Computed values

At the r2SCANh level, Lu15ScTi7GeO40 [P1] shows an average volume per atom of 14 A^3/atom.

At the r2SCAN level, Nb2SnB3 [Cmmm, No. 65] shows an average volume per atom of 13 A^3/atom.

At the r2SCAN level, Tl3Cu6Mg16Al7Se32 [P-42m, No. 111] shows an average volume per atom of 25 A^3/atom.

At the r2SCAN level, Li2Ag3Zn2AlF12 [I4_1/a, No. 88] shows an average volume per atom of 13 A^3/atom.

At the r2SCAN level, RbZrTi4NbSi10As2 [Pmm2, No. 25] shows an average volume per atom of 17 A^3/atom.

According to r2SCAN+rVV10, CuBTe2 [I-42d] has an average volume per atom of 21 A^3/atom.

According to r2SCAN+rVV10, stannite Cu2MgSnS4 has an average volume per atom of 20 A^3/atom.

At the r2SCAN+U level, CuMn2AlO6 [Ibca, No. 73] shows an average volume per atom of 10 A^3/atom.